When C1 I2 Sc2 (R-3m, rhombohedral) is calculated with r2SCAN+D4, the density is 5.05 g/cm³ and the energy above competing phases is 33 meV/atom.

We ran r²SCAN on the scandium iron silicide ScFe4Si2 (Pnnm, orthorhombic) and found that its volume is 13.2 Å³/atom.

When the cesium manganese iron fluoride CsMnFeF6 (Imma, orthorhombic) is calculated with r2SCAN+U, the magnetic moment is 0.00 μB/atom.

We ran r²SCAN on the zirconium niobium nitride ZrNbN2 (R-3m, rhombohedral) and found that its theoretical band gap is 0.00 eV.

We ran r²SCAN on the scandium hafnium nitride Sc4HfN4 (R-3m, rhombohedral) and found that its density is 5.91 g/cm³, its energy above competing phases is 47 meV/atom, its cohesive energy is 6.53 eV/atom and its states at Fermi level is 0.36 per eV per atom.

When C1 N1 Ti2 (Imma, orthorhombic) (wavelength: 633, thickness: 10) is calculated with PBEsol, the least plasma energy over polarisations is 5.60 eV, the ratio of the second-greatest to the greatest of the three principal plasma energies is 0.99, the reflectance at 633 nm is 29 %, the plasmonic quality −ε1/ε2 at 633 nm is 0.00, the lightness L* is 64 and the redness a* is -2.

When the lithium iron fluoride Li2FeF6 (P42/mnm, tetragonal) is calculated with HSE06, the theoretical least direct gap is 2.53 eV.

When MgGa2SiAs4 (I-42m) is calculated with HSE06, the theoretical band gap is 1.53 eV.